{"compound": "CCHCH(O)CHCHC* + O* → CCHCHC(O)CHC* + OH* on Ru(10-15)", "method": "RPBE//rev-vdW-DF2", "remark": "a much lower path may exist", "activation barrier from the separately adsorbed reactants [eV]": 2.07}
{"compound": "the reaction Mo(C6H6)2* + O* → Mo(C6H6)* + cyclo[CH(O)CHCHCHCHCH]* on Mo(110)", "method": "r2SCAN+rVV10//rev-vdW-DF2", "remark": "the same calculation in rev-vdW-DF2 missed its lab check; the path may rise further; only an estimate, as no saddle converged", "activation barrier from the separately adsorbed reactants [eV]": 1.23}